Calculated properties

Tl3NbO4 (Imm2)
functional: r²SCAN
magnetic moment: 0.00 μB/atom

PdAuPb2 (P-3m1)
functional: r²SCAN
magnetic moment: 0.00 μB/atom

(NF3)(CF4) (R3m)
functional: rev-vdW-DF2
magnetic moment: 0.00 μB/atom

Lu2AlSi2 (Immm)
functional: r²SCAN
magnetic moment: 0.00 μB/atom